CsLaSe2O8 in P21/c
functional: DFT (r2SCAN)
formation energy: -1.73 eV per atom

La2IrAs in I41/amd
functional: r²SCAN+rVV10
formation energy: -1.12 eV per atom

Hf3O4F4 in Cmmm
functional: hybrid DFT (HSE06)
formation energy: -3.77 eV per atom

Al2Li2SiS6 in C2
functional: r²SCANh
formation energy: -1.28 eV per atom

Ga4Al6Sn in Immm
functional: DFT (r2SCAN)
formation energy: 0.07 eV per atom

InBeN in P4/nmm
functional: r²SCAN+rVV10
formation energy: -0.52 eV per atom

ULi4O5 in I4/m
functional: DFT (r2SCAN)
formation energy: -2.71 eV per atom
experimental value: formation enthalpy -2639.4 kJ/mol, or -2.7356 eV/atom (298.15 K, solution calorimetry)

Sn6ZrF16 in C2/c
functional: r²SCAN+rVV10
formation energy: -2.78 eV per atom

ScVB4 in P6/mmm
functional: DFT (r2SCAN)
formation energy: -0.88 eV per atom

MgBa2 in I4/mcm
functional: DFT (r2SCAN)
formation energy: 0.01 eV per atom

NaZnPS4 in I-4
functional: r²SCAN+rVV10
formation energy: -0.77 eV per atom

PbMnTeI2 in P3m1
functional: r²SCAN+rVV10
formation energy: -0.63 eV per atom